| compound | space group | case | functional | lowest optical phonon frequency at Γ (imaginary shown as negative) [cm-1] |
|---|---|---|---|---|
| Pt2Cu5Ni | I4/mmm | -2% biaxial strain in the (100) plane | PBEsol | 62.98 |